DFT results

[TASK on r2SCAN geometries] MgZnO2, Pmc2₁ phase, with 6.25% of Mg replaced by Zr (1.3 × 10^21 cm^-3), non-SOC calculation, ordered alloy host at its undoped r2SCAN lattice constants, periodic neutral impurity array (remark: not checked against measurements): ⟨E⟩ − E_VBM of the lowest Zr d conduction-band level = 5.47 eV, bottom edge of the lowest conduction-band Zr d level, measured from the VBM = 5.39 eV, maximum energy of the lowest Zr d-derived band within the conduction band above E_VBM = 5.64 eV, filling fraction of the lowest-lying Zr d state in the conduction band = 0.0 %, Zr weight of the lowest Zr d level in the conduction band = 73 %